With PBEsol, we obtain for Si: silicon with 3 O and 1 H added, in charge state +1, structure c07d44 a relative energy (starting structure = 0) of 0.09 eV.
Calculations on HfO2: polar orthorhombic HfO2 with 3 O removed, in charge state +2, structure 8650d8 with PBEsol yield a relative energy (starting structure = 0) of -0.05 eV.